{"compound": "wurtz-stannite Li2CdSiS4", "system": "(0 1 0) slab, terminated by Li2S2 over S, from the bulk band edges", "method": "hybrid DFT (HSE06)", "E_vac − E_CBM [eV]": 2.78}
{"compound": "Cu2Ga2Te3Se", "space_group": "C2", "system": "(110) surface, ending in Cu over Te, from the bulk band edges", "method": "hybrid DFT (HSE06)", "E_vac − E_CBM [eV]": 3.92}
{"compound": "Ba(OH)2·H2O", "space_group": "Pmc2_1, #26", "system": "(1 1 0) slab, terminated by H (out of OH) over O (out of OH), OH and BaH, from the bulk band edges", "method": "hybrid DFT (HSE06)", "E_vac − E_CBM [eV]": 0.39}
{"compound": "MgHg2CdSe4", "space_group": "I-42m", "system": "(001) surface, ending in half a plane of Hg over 2 Se, from the bulk band edges", "method": "hybrid DFT (HSE06)", "E_vac − E_CBM [eV]": 4.91}
{"compound": "SrV3O7", "space_group": "Pmmn", "system": "(101) surface, ending in O (out of VO) over 2 O, Sr, V (out of VO) and 2 O, from the bulk band edges", "method": "hybrid DFT (HSE06)", "E_vac − E_CBM [eV]": 2.72}
{"compound": "HgZn3Se4", "space_group": "Pmn21", "system": "(010) surface, ending in HgZnSe over Se, from the bulk band edges", "method": "r2SCAN+rVV10", "E_vac − E_CBM [eV]": 4.68}
{"compound": "niobium trisulfide-I", "system": "(1 0 0) slab, terminated by S over S and Nb, from the bulk band edges", "method": "hybrid DFT (HSE06)", "E_vac − E_CBM [eV]": 3.99}
{"compound": "Ca2ZrTiN4", "space_group": "P2/m, #10", "system": "(1 1 1) slab, terminated by 2 N over Ca2ZrTi, from the bulk band edges", "method": "hybrid DFT (HSE06)", "E_vac − E_CBM [eV]": 2.56}
{"compound": "Cu2SiSe3", "space_group": "Cmc2_1, #36", "system": "(0 1 0) slab, terminated by Cu2SiSe3 over Cu2SiSe3, from the bulk band edges", "method": "DFT (r2SCAN)", "E_vac − E_CBM [eV]": 4.21}
{"compound": "Ca2Bi", "space_group": "I4/mmm, #139", "system": "(1 1 0) slab, terminated by half a plane of Ca over CaBi, from the bulk band edges", "method": "hybrid DFT (HSE06)", "E_vac − E_CBM [eV]": 2.03}
{"compound": "Y3AlO6", "space_group": "R-3, #148", "system": "(10-11) slab, terminated by half a plane of Y over O, from the bulk band edges", "method": "hybrid DFT (HSE06)", "E_vac − E_CBM [eV]": -0.52}
{"compound": "LuAG (LuAG)", "system": "(1 0 0) slab, terminated by half a plane of LuAl over 2 O, from the bulk band edges", "method": "DFT (r2SCAN)", "E_vac − E_CBM [eV]": 1.62}
{"compound": "Ba3Al2N4", "space_group": "Pnna, #52", "system": "(0 0 1) slab, terminated by 3 Ba over 2 N, from the bulk band edges", "method": "hybrid DFT (HSE06)", "remark": "The ionisation energy lies outside the usual range, so it may be wrong", "E_vac − E_CBM [eV]": -0.91}
{"compound": "Sr2ZrTe4", "space_group": "Pbam", "system": "(010) surface, ending in Te over Zr, from the bulk band edges", "method": "hybrid DFT (HSE06)", "E_vac − E_CBM [eV]": 4.67}
{"compound": "CuNbO3", "space_group": "C2/m, #12", "system": "(0 0 1) slab, terminated by half a plane of Cu over O, from the bulk band edges", "method": "DFT (r2SCAN)", "E_vac − E_CBM [eV]": 4.57}
{"compound": "In2SiF6", "space_group": "Fmmm, #69", "system": "(0 0 1) slab, terminated by In over 2 F, from the bulk band edges", "method": "hybrid DFT (HSE06)", "E_vac − E_CBM [eV]": 2.48}